Q: What does HSE06 + one-dimensional multiphonon theory give for a substitutional K impurity at the Ga site in wurtzite gallium(III) nitride [#186] (net magnetization 0 μB (q = +2), 1 μB (q = +1)) (remark: the spin is unsure; may be a broken-symmetry spin state; such values missed their lab check badly, and real capture can be far faster)?
A: The hole trapping cross-section at 300 K, direct multiphonon mechanism, trap charge +1 before capture is 1.6e-17 cm², the hole trapping cross-section at 150 K, direct multiphonon mechanism, trap charge +1 before capture is 1.7e-18 cm², the hole trapping cross-section at 450 K, direct multiphonon mechanism, trap charge +1 before capture is 4.4e-17 cm², the C<sub>p</sub> (300 K, direct multiphonon capture, defect charge q = +1 before capture) is 1.6e-10 cm³/s and the activation energy of the hole capture cross section near 300 K for charge state +1 is 0.07 eV.

Q: What does HISS + one-dimensional multiphonon theory with HSE06 coupling give for a substitutional Tc impurity at the Ga site in indium gallium zinc oxide [#10] (ordered-cation model, N↑ − N↓ equivalent to 2 μB at q = +2 and 3 μB at q = +1) (remark: a lower electronic state was found; such values missed their lab check badly, and real capture can be far faster)?
A: The hole trapping cross-section at 300 K, direct multiphonon mechanism, trap charge +1 before capture is 4.5e-21 cm².

Q: What does r2SCAN + one-dimensional multiphonon theory with HSE06 coupling give for Br on O's site in alpha-Al2O3 [R-3c] (net spin 1 μB at charge +2 and 0 μB at charge +1, in a metastable form at charge +2) (remark: one charge is never the lowest (negative U); one charge would lose its carrier to a band; such values missed their lab check badly, and real capture can be far faster)?
A: The hole trapping cross-section at 300 K, direct multiphonon mechanism, trap charge +1 before capture is 1.6e-24 cm².

Task: estimate the HSE06 + one-dimensional multiphonon theory result for a substitutional W impurity at the Hf site in monoclinic hafnium dioxide [#14] (net magnetization 2 μB (q = 0), 3 μB (q = -1)) (remark: from an extrapolated curve; other routes probably dominate; such values missed their lab check badly, and real capture can be far faster).
Answer: σ<sub>n</sub> (direct multiphonon, 300 K, q = 0) 6.6e-18 cm², σ<sub>n</sub> (direct multiphonon, 150 K, q = 0) 3.7e-18 cm², σ<sub>n</sub> (direct multiphonon, 450 K, q = 0) 8.8e-18 cm², direct multiphonon rate coefficient for electron capture at T = 300 K into the defect with initial charge q = 0 6.2e-11 cm³/s and E<sub>a</sub> of the electron capture cross section around 300 K, defect initially in charge state 0 0.02 eV

Q: What does r2SCAN + one-dimensional multiphonon theory with HSE06 coupling give for the Ga–vacancy complex (Ga<sub>Si</sub>–V<sub>Si</sub>) in c-elemental silicon (net magnetization 0 μB (q = +1), 1 μB (q = 0)) (remark: the carrier changes its orbital on the way; such values missed their lab check badly, and real capture can be far faster)?
A: The hole trapping cross-section at 300 K, direct multiphonon mechanism, trap charge 0 before capture is 2.1e-14 cm².

Task: estimate the r2SCAN + one-dimensional multiphonon theory with HSE06 coupling result for a substitutional Co impurity at the Zr site in baddeleyite (zirconium oxide) (net magnetization 4 μB (q = -1), 3 μB (q = -2)) (remark: from an extrapolated curve; other routes probably dominate; such values missed their lab check badly, and real capture can be far faster).
Answer: σ<sub>n</sub> (direct multiphonon, 300 K, q = -1) 2.1e-23 cm²

Task: estimate the DD-r2SCAN + one-dimensional multiphonon theory with HSE06 coupling result for a substitutional Rh impurity at the Si site in beta-trisilicon tetranitride (net magnetization 0 μB (q = +1), 1 μB (q = 0)) (remark: depends on where the coupling is taken; such values missed their lab check badly, and real capture can be far faster).
Answer: hole trapping cross-section at 300 K, direct multiphonon mechanism, trap charge 0 before capture 2.9e-17 cm²

Q: What does DD-r2SCAN + one-dimensional multiphonon theory with HSE06 coupling give for a substitutional Re impurity at the Si site in 4H-carborundum [#186] (Si(k) site, total magnetization 2 μ_B (q = +1) and 1 μ_B (q = 0)) (remark: other routes probably dominate; depends on where the coupling is taken; such values missed their lab check badly, and real capture can be far faster)?
A: The σ<sub>n</sub> (direct multiphonon, 300 K, q = +1) is 4.2e-20 cm².